First-principles data

reaction Ni(dmap)* + O* → Ni(CH3N(CH3)CH2C(CH3)O)* + OH* on Ni(111), dmap: 1-dimethylamino-2-propoxide by RPBE//rev-vdW-DF2 (remark: this method puts whole depositions too far uphill) => reaction energy for separately adsorbed reactants and products 0.23 eV
the reaction Ru(CH2CHCHCH2)(PhEt)* → Ru(PhEt)* + CH2CHCHCH2* on Ru(0001), PhEt: ethylbenzene by rev-vdW-DF2 (remark: this method puts whole depositions too far uphill) => reaction energy for separately adsorbed reactants and products -0.82 eV
Si0.5Ge0.5(100)-(2×1) with its dimer atoms each bearing one Cl, etch step (*Ge)(*Si)SiCl2 → the surface without it + SiCl2(g) (SiCl2 leaving; once the site has reacted with 1 Cl2), 1.22 nm² cell by r2SCAN+rVV10 (remark: this method missed its lab check on desorption; includes the strain of a crowded layer; one random arrangement of the alloy) => reaction energy to the separated products 1.94 eV, product desorption energy 0.28 eV
reaction Al(iPr-amd)(CH3)* → Al(iPr-amd)* + CH3* on Al-terminated θ-CuAl2(001), iPr-amd: N,N'-diisopropylacetamidinate by RPBE//rev-vdW-DF2 (remark: this method puts whole depositions too far uphill) => reaction energy for separately adsorbed reactants and products -0.02 eV
dissociation step *CCHCHCCC → *CCHCHC + *C2 on the (110) facet of IrAl terminated by both Al and Ir by RPBE//rev-vdW-DF2 (remark: not checked against measurements) => reaction energy for separately adsorbed reactants and products 0.26 eV
clean (110) facet of W, reaction SiMe3(NHSiMe3) → SiMe3* + NHSiMe3* (SiMe3(NHSiMe3) = hexamethyldisilazane), 1.13 nm² cell by optB88-vdW//r2SCAN+rVV10 (remark: not checked against measurements) => energy of the adsorbed products relative to the separated reactants -2.05 eV
Al(CH3)3(ads) + TiF4(ads) → Al(CH3)3F(ads) + TiF3(ads) on Al-terminated γ-TiAl(110) by RPBE//rev-vdW-DF2 (remark: this method puts whole depositions too far uphill; may include the slab's own magnetism) => reaction energy for separately adsorbed reactants and products 0.39 eV
the reaction C2H2* → 2 CH* on Mo/Si-terminated tetragonal MoSi2(110) by RPBE//rev-vdW-DF2 (remark: not checked against measurements) => reaction energy for separately adsorbed reactants and products -0.66 eV
amorphous Si3N4 with 4.3 × 10¹⁴ F/cm² and 4.3 × 10¹⁴ NH/cm², reaction SiMe3(NMe2) → SiMe3* + NMe2* (opening one of the surface's Si-N bonds; SiMe3(NMe2) = (dimethylamino)trimethylsilane), 1.16 nm² cell by HSE06-D3(BJ)//r2SCAN+rVV10 (remark: not checked against measurements; its edge-sharing tetrahedra may be unusually reactive; one patch of a glass that a learned potential made; the slab has a lower form) => energy of the adsorbed products relative to the separated reactants -0.83 eV
Cp–SiH2 bond scission in adsorbed cyclo[CH(SiH2)CHCHCHCH] on Ni-terminated δ-Ni2Si(100) (both fragments adsorbed, axes b < a < c) by optB88-vdW//rev-vdW-DF2 (remark: not checked against measurements) => reaction energy for separately adsorbed reactants and products 0.23 eV
dried amorphous SiO2, with strained, exposed Si and 1.4 free OH per nm², reaction [C4H9S]* + Hf(NMe2)4 → NMe2* + [C4H9S]Hf(NMe2)3 (Hf(NMe2)4 = tetrakis(dimethylamido)hafnium) at a full inhibitor layer of butanethiol (bound by BuSH → C4H9S* + H*; 0.7 per nm²), 1.45 nm² cell by HSE06-D3(BJ)//r2SCAN+rVV10 (remark: not checked against measurements; one patch of a glass that a learned potential made; the slab has a lower form) => energy of the adsorbed products relative to the separated reactants -1.12 eV
amorphous HfO2 with 6.7 OH per 100 Å² of surface, reaction EtOH → OEt* + H* (by O-H scission; EtOH = ethanol), 1.19 nm² cell by r2SCAN+rVV10 (remark: not checked against measurements; one patch of a glass that a learned potential made) => energy of the adsorbed products relative to the separated reactants -1.04 eV